compound & symmetry & experiment & functional & result \\
\hline
LaRhI & P-3m1 & - & r2SCAN & mass density 6.24 g/cc \\
Ba2ScSbO6 & Fm-3m & Ba2ScSbO6 (tetragonal): density 6.54 g/cm³ & r2SCAN & mass density 6.42 g/cc; signed distance to the hull of all other phases (positive above) -126 meV per atom; atomization energy per atom 5.72 eV atom⁻¹ \\
monoclinic ScEr3S6 & P21/m & - & r2SCAN+rVV10 & mass density 5.75 g/cc; signed distance to the hull of all other phases (positive above) 0 meV per atom \\
CaTiGeO5 & C2/c & - & r2SCAN & mass density 4.13 g/cc; signed distance to the hull of all other phases (positive above) -16 meV per atom; atomization energy per atom 5.97 eV atom⁻¹ \\